Simulation summary

## InSb (F-43m), in tension along [100], other stresses relaxed
r2SCAN results
shortest In–Sb bond length at peak stress among bonds present in the unstrained crystal: 3.02 angstrom
length of the longest original In–Sb bond at the stress maximum: 3.02 angstrom